DFT results

formula	symmetry	functional	volume [Å³ per atom]
Ag3Co3SeS5	No. 8	HSE06 hybrid DFT	17.7